First-principles data

According to r2SCAN, a Pb dopant on a Ga site (PbGa) in monoclinic gallia (gallium site having 6 oxygen neighbours, mean distance 2.00 Å, excess of spin-up over spin-down worth 1 μB at charge 0 and 0 μB at charge -1) (remark: one charge is never the lowest (negative U); the host also self-traps holes; such barriers missed their lab check, and real ones can be far lower) has a ΔEb for hole capture, q = -1 (classical, from potential energy curves along the configuration coordinate) of 0.74 eV and a Marcus hole-capture barrier, q = -1 of 0.72 eV. At the DD-r2SCAN level, a Sn dopant on a La site (SnLa) in A-lanthanum(III) oxide (spin magnetic moments of 1 and 0 μB in charge states 0 and -1, respectively) (remark: one charge is never the lowest (negative U); the host also self-traps holes; such barriers missed their lab check, and real ones can be far lower) shows a ΔEb for hole capture, q = -1 (classical, from potential energy curves along the configuration coordinate) of 0.99 eV and a Marcus hole-capture barrier, q = -1 of 0.71 eV. According to HSE06, the Ge-Ge pair (GeSi–GeSi) in beta-trisilicon tetranitride (spin magnetic moments of 0 and 1 μB in charge states 0 and -1, respectively) (remark: one charge is never the lowest (negative U); the pair isn't bound at some charges; from an extrapolated curve; such barriers missed their lab check, and real ones can be far lower) has a classical e⁻ capture barrier (CCD curve crossing, q_initial = 0) of 0.27 eV and a Marcus electron-capture barrier, q = 0 of 0.28 eV. According to HSE06, an Ir dopant on a Ga site (IrGa) in gallium(III) phosphide (GaP) (spin magnetic moments of 3 and 2 μB in charge states -1 and -2, respectively) (remark: the spin is unsure; from an extrapolated curve; such barriers missed their lab check, and real ones can be far lower) has a classical e⁻ capture barrier (CCD curve crossing, q_initial = -1) of 0.06 eV.